{"compound": "Ba3In4Bi2", "space_group": "C2/m", "method": "r2SCAN+rVV10", "C44 [GPa]": 22.1, "C55 [GPa]": 12.0, "C66 [GPa]": 24.2, "C15 [GPa]": 0.5, "C25 [GPa]": -9.1, "C35 [GPa]": -0.5}
{"compound": "Na2SnGe2O6(OH)2", "space_group": "P-1", "method": "DFT-r2SCAN", "C45 [GPa]": 0.6, "C46 [GPa]": -0.5, "C56 [GPa]": -2.9}
{"compound": "BaAg2SnSe3S", "space_group": "P1", "method": "r2SCAN+rVV10", "C24 [GPa]": 4.5, "C25 [GPa]": -4.8, "C26 [GPa]": -5.3, "C34 [GPa]": 6.0, "C35 [GPa]": -7.3, "C36 [GPa]": -3.5}
{"compound": "Pd2Ga", "space_group": "Pnma", "method": "DFT-r2SCAN", "C44 [GPa]": 54.6, "C55 [GPa]": 36.7, "C66 [GPa]": 68.9}
{"compound": "EuPS3", "space_group": "P21/c", "method": "DFT-r2SCAN", "C46 [GPa]": -2.0}
{"compound": "La2Y2Sn2O", "space_group": "I4/mmm", "method": "DFT-r2SCAN", "C11 [GPa]": 135, "C12 [GPa]": 53.7, "C13 [GPa]": 40.2, "C33 [GPa]": 103, "C44 [GPa]": 32.0, "C66 [GPa]": 67.2}
{"compound": "BaCaPtO3", "space_group": "C2/m", "method": "DFT-r2SCAN", "C46 [GPa]": 11.4}
{"compound": "ZnNiCr4O8", "space_group": "Cm", "method": "r2SCAN+U", "C46 [GPa]": 8.5}
{"compound": "CaAl4S7", "space_group": "Pmn21", "method": "DFT-r2SCAN", "C44 [GPa]": 12.8, "C55 [GPa]": 15.1, "C66 [GPa]": 17.3}
{"compound": "Y2ScRu2", "space_group": "Immm", "method": "DFT-r2SCAN", "C44 [GPa]": 26.0, "C55 [GPa]": 44.9, "C66 [GPa]": 22.3}
{"compound": "La2Zn2SbAsO2", "space_group": "P4mm", "method": "DFT-r2SCAN", "C11 [GPa]": 161, "C12 [GPa]": 33.5, "C13 [GPa]": 42.4, "C33 [GPa]": 91.6, "C44 [GPa]": 26.9, "C66 [GPa]": 39.4}
{"compound": "Ti6PdAu", "space_group": "Pm-3", "method": "DFT-r2SCAN", "C11 [GPa]": 247, "C12 [GPa]": 89.2, "C44 [GPa]": 54.3}